| Crystal | Space group | Functional | Result |
|---|---|---|---|
| beta-Mo₂NdO₈Rb | - | DFT-r2SCAN | single-crystal elastic constant C44 13.6 GPa; single-crystal elastic constant C55 31.8 GPa; single-crystal elastic constant C66 8.1 GPa |
| Ba₂GaO₅Y | P2₁/c | DFT-r2SCAN | ΔH_f -3.03 eV per atom |